Within r2SCAN, SrF3 (space group P21/m) is found to have a valence-band separation E_v1 − E_v2 within the VBM spin channel of 0.02 eV.